Calculated properties

Compound & Method & Result \\
\hline
TiO$_{2}$(100) [P4$_{2}$/mnm]/cubic BaSnO$_{3}$(100) stack & r2SCAN+rVV10 with HSE06 band edges & valence band offset (TiO$_{2}$ relative to BaSnO$_{3}$) 0.204 eV; conduction band offset (TiO$_{2}$ relative to BaSnO$_{3}$) 0.994 eV \\
K2PtCl4(111) on top of La2GeI2(0001) & r2SCAN+rVV10 with HSE06 band edges & valence band offset (K$_{2}$PtCl$_{4}$ relative to La$_{2}$GeI$_{2}$) -1.17 eV; conduction band offset (K$_{2}$PtCl$_{4}$ relative to La$_{2}$GeI$_{2}$) 1.27 eV \\
cubic CaS(100) deposited on cubic CaTe(100) & r2SCAN+rVV10 & interface separation energy 0.357 J/m²; shortest distance across the interface 2.94 Å; dipole-induced potential shift at the interface -0.194 eV \\
vertical Ca(OH)$_{2}$/SnSe$_{2}$ heterostructure of monolayers & HSE06 with r2SCAN's spin-orbit shift & calculated E$_{g}$(SnSe$_{2}$) 1.45 eV; calculated E$_{g}$(Ca(OH)$_{2}$) 5.13 eV \\